Calculated properties

DFT-PBEsol predicts that Y2MoCo2 (No. 71) has a N(E) within ~0.2 eV of EF of 0.875 states/eV per atom. DFT (r2SCAN) gives HfNiAl (P-62m) a N(E) within ~0.2 eV of EF of 0.364 states/eV per atom.